| crystal | case | method | remark | result |
|---|---|---|---|---|
| amorphous In-Ga mixed oxide with a molar In-to-Ga ratio of 1:2 | O atom (bonded to 1 In and 2 Ga; 3.16 Å from the defect) (the higher in coupling of 2 such) at interstitial H (charge +1; as a hydroxyl; nearest metals Ga at 2.5 Å, In at 2.9 Å, In at 2.9 Å, Ga at 3.0 Å and Ga at 3.2 Å) | r2SCAN | such values missed their lab check; a learned potential made the glass; the structure isn't a minimum in HSE06 | quadrupole coupling C_Q of ¹⁷O 5.13 MHz; field-gradient asymmetry η 0.35 |
| amorphous In-Ga-Zn-O (In:Ga:Zn = 3:1:1) | O atom (bonded to 4 In at 2.18 to 2.26 Å), sample 7, generated by quenching, no defect introduced | LAK on r2SCAN geometries | such values missed their lab check; a learned potential made the glass; the sign means little, as η is near 1 | quadrupole coupling C_Q of ¹⁷O 1.96 MHz |
| amorphous Ga-Zn mixed oxide with a molar Ga-to-Zn ratio of 5:1 | O atom (bonded to 3 Ga; 2.92 Å from the defect) at interstitial H (charge -1; as H on metal; nearest metals Ga at 1.5 Å, Zn at 2.1 Å, Ga at 2.5 Å, Ga at 2.8 Å and Ga at 2.9 Å) | LAK on r2SCAN geometries | such values missed their lab check; a learned potential made the glass; usually not the lowest form at this charge | quadrupole coupling C_Q of ¹⁷O 4.75 MHz |
| amorphous Ga-Zn oxide (Ga:Zn = 1:5) | O atom (bonded to 4 Zn; 3.13 Å from the defect) at an O vacancy (charge +2; the missing O was bonded to 1 Ga and 3 Zn; nearest metals Zn at 2.3 Å, Zn at 2.4 Å, Zn at 2.5 Å, Ga at 3.1 Å and Zn at 3.4 Å) | r2SCAN | such values missed their lab check; a learned potential made the glass; includes a lasting rearrangement of the glass; the sign means little, as η is near 1 | quadrupole coupling C_Q of ¹⁷O 1.43 MHz; field-gradient asymmetry η 0.95 |
| amorphous In-Ga mixed oxide with a molar In-to-Ga ratio of 3:1 | O atom (bonded to 3 In at 2.07 to 2.14 Å) (the lower in coupling of 2 such), sample 5, generated by quenching, no defect introduced | LAK on r2SCAN geometries | such values missed their lab check; a learned potential made the glass | quadrupole coupling C_Q of ¹⁷O 2.75 MHz |
| amorphous In-Ga mixed oxide with a molar In-to-Ga ratio of 2:1 | O atom (bonded to 2 In and 1 Ga; to 3 In and 1 Ga without the defect; 3.79 Å from the defect) at an O vacancy holding one H (charge +1; as H on metal; the missing O was bonded to 4 In; nearest metals In at 2.0 Å, In at 2.3 Å, In at 2.4 Å, In at 2.5 Å and In at 3.3 Å) | LAK on r2SCAN geometries | such values missed their lab check; a learned potential made the glass; includes a lasting rearrangement of the glass | quadrupole coupling C_Q of ¹⁷O 5.01 MHz |
| amorphous Ga-Zn mixed oxide with a molar Ga-to-Zn ratio of 1:1 | O atom (bonded to 1 Ga and 2 Zn; to 1 Ga and 3 Zn without the defect; 2.77 Å from the defect) at an O vacancy holding one H (charge +1; as H on metal; the missing O was bonded to 1 Ga and 3 Zn; nearest metals Zn at 1.7 Å, Zn at 2.0 Å, Ga at 2.1 Å, Zn at 2.9 Å and Ga at 3.4 Å) | HSE06 on r2SCAN geometries | such values missed their lab check; a learned potential made the glass | quadrupole coupling C_Q of ¹⁷O 3.02 MHz |
| amorphous In-Ga-Zn-O (In:Ga:Zn = 1:3:6) | O atom (bonded to 2 In and 2 Zn; 3.72 Å from the defect) at an O vacancy (charge 0; the missing O was bonded to 3 In and 1 Zn; nearest metals In at 2.0 Å, Zn at 2.4 Å, In at 2.5 Å, In at 2.5 Å and In at 3.0 Å) | HSE06 on r2SCAN geometries | such values missed their lab check; a learned potential made the glass; it may ionize in a larger cell | quadrupole coupling C_Q of ¹⁷O -2.02 MHz |